Simulation summary

| formula | case | theory | remark | result |
|---|---|---|---|---|
| silicon-rich hydrogenated amorphous silicon nitride (SiN:H) with 13% H (modelled as Si52N56H16) | one Ar atom, at one cell's bottleneck, in a ring of 6 Si and 4 N atoms, centred 1.83 Å from the nearest atom of the undisturbed glass, closest contact Ar to N 2.42 Å | PBE0-D3(BJ) on r2SCAN+rVV10 geometries | not checked against measurements; the glass is a bond-switching model | permeation barrier (highest point on the lowest-barrier path through the glass, relative to the free gas) 4.80 eV; activation energy for diffusion, from the most stable site to the top of the easiest path through the glass 4.89 eV |
| ZrSiO4 in non-crystalline form | one Kr atom, at one cell's bottleneck, in a ring of 5 Zr, 4 Si and 9 O atoms, centred 1.84 Å from the nearest atom of the undisturbed glass, closest contact Kr to O 2.63 Å | rev-vdW-DF2 on r2SCAN+rVV10 geometries | not checked against measurements; a learned potential made the glass; bonds of the glass change | permeation barrier (highest point on the lowest-barrier path through the glass, relative to the free gas) 2.29 eV; activation energy for diffusion, from the most stable site to the top of the easiest path through the glass 1.69 eV |
| amorphous MgAl2O4 | one Ar atom, at one cell's bottleneck, in a ring of 4 Al, 1 Mg and 5 O atoms, centred 1.29 Å from the nearest atom of the undisturbed glass, closest contact Ar to Al 2.23 Å | PBE0-D3(BJ) on r2SCAN+rVV10 geometries | not checked against measurements; a learned potential made the glass; bonds of the glass change; a lower path may be missing | permeation barrier (highest point on the lowest-barrier path through the glass, relative to the free gas) 5.29 eV; activation energy for diffusion, from the most stable site to the top of the easiest path through the glass 3.51 eV |
| amorphous GeO2 | one NH3 molecule, at one cell's bottleneck, in a ring of 7 Ge and 7 O atoms, centred 1.79 Å from the nearest atom of the undisturbed glass, closest contact H to O 1.69 Å | r2SCAN+rVV10 | not checked against measurements; a learned potential made the glass; a lower path may be missing | permeation barrier (highest point on the lowest-barrier path through the glass, relative to the free gas) 0.15 eV; activation energy for diffusion, from the most stable site to the top of the easiest path through the glass 1.37 eV; change in the permeation barrier due to zero-point motion 0.17 eV |
| TiO2 in non-crystalline form | one triplet O2 molecule, at one cell's bottleneck, in a ring of 6 Ti and 6 O atoms, centred 1.53 Å from the nearest atom of the undisturbed glass, closest contact O to O 2.27 Å | r2SCAN on r2SCAN+rVV10 geometries | not checked against measurements; a learned potential made the glass; bonds of the glass change; the search can miss sites where the gas takes an electron or reacts; a lower path may be missing | permeation barrier (highest point on the lowest-barrier path through the glass, relative to the free gas) 3.43 eV; activation energy for diffusion, from the most stable site to the top of the easiest path through the glass 2.33 eV |
| amorphous Zr2Al2O7 | one N2 molecule, at one cell's bottleneck, in a ring of 1 Al, 3 Zr and 4 O atoms, centred 1.84 Å from the nearest atom of the undisturbed glass, closest contact N to O 2.18 Å | r2SCAN on r2SCAN+rVV10 geometries | not checked against measurements; a learned potential made the glass; bonds of the glass change; for the intact gas, which may also react with the glass; the gas is partly an ion, which semilocal DFT favours; the barrier is only a lower bound for its path; a lower path may be missing | permeation barrier (highest point on the lowest-barrier path through the glass, relative to the free gas) 5.20 eV; activation energy for diffusion, from the most stable site to the top of the easiest path through the glass 3.72 eV |
| Ga2O3 in non-crystalline form | one triplet O2 molecule | r2SCAN+rVV10 | not checked against measurements; a learned potential made the glass; the search can miss sites where the gas takes an electron or reacts; in some cells the gas only turns or shifts at the saddle, or the gas is partly an ion, which semilocal DFT favours, or some of the gas's spin passes to the glass, or the barrier is only a lower bound for its path, or a lower path may be missing | median percolation barrier for permeation through 5 glass cells, each measured from the free gas 3.04 eV; ZPVE-corrected permeation energy barrier (top of the easiest percolation path through the glass, free gas taken as zero, median over 5 cells) 3.09 eV; diffusion energy barrier ΔE_diff (top of the easiest pathway through the glass, with the lowest-energy site as zero), median value for 5 cells 2.50 eV; zero-point-corrected migration barrier (maximum along the most favorable pathway through the glass, referenced to the deepest site, median of 5 simulation cells) 2.50 eV |
| Al3O3N in non-crystalline form | one Kr atom, at one supercell's bottleneck, with a closest Kr–Al contact of 2.44 Å and its centre 2 Å from the nearest atom of the empty host | r2SCAN on r2SCAN+rVV10 geometries | not checked against measurements; a learned potential made the glass; bonds of the glass change; what the saddle joins is unconfirmed; the top is approximate, as no saddle converged | permeation barrier (highest point on the lowest-barrier path through the glass, relative to the free gas) 6.39 eV; activation energy for diffusion, from the most stable site to the top of the easiest path through the glass 3.79 eV |
| Hf2Si2O5N2 in non-crystalline form | one Ar atom, at one cell's bottleneck, in a ring of 2 Hf, 4 Si, 2 N and 4 O atoms, centred 1.83 Å from the nearest atom of the undisturbed glass, closest contact Ar to O 2.43 Å | PBE0-D3(BJ) on r2SCAN+rVV10 geometries | not checked against measurements; a learned potential made the glass | permeation barrier (highest point on the lowest-barrier path through the glass, relative to the free gas) 2.98 eV; activation energy for diffusion, from the most stable site to the top of the easiest path through the glass 2.86 eV |
| a-SiOₓ (x = 1.5, Si44O66 model) | one He atom, at one cell's bottleneck, in a ring of 8 Si and 7 O atoms, centred 1.93 Å from the nearest atom of the undisturbed glass, closest contact He to O 2.25 Å | PBE0-D3(BJ) on r2SCAN+rVV10 geometries | not checked against measurements; the glass is a bond-switching model | permeation barrier (highest point on the lowest-barrier path through the glass, relative to the free gas) 0.48 eV; activation energy for diffusion, from the most stable site to the top of the easiest path through the glass 0.53 eV |
| amorphous SnO2 | one N2 molecule, at one cell's bottleneck, in a ring of 5 Sn and 5 O atoms, centred 1.64 Å from the nearest atom of the undisturbed glass, closest contact N to O 2.26 Å | PBE0-D3(BJ) on r2SCAN+rVV10 geometries | not checked against measurements; a learned potential made the glass; bonds of the glass change; for the intact gas, which may also react with the glass | permeation barrier (highest point on the lowest-barrier path through the glass, relative to the free gas) 4.07 eV; activation energy for diffusion, from the most stable site to the top of the easiest path through the glass 4.10 eV |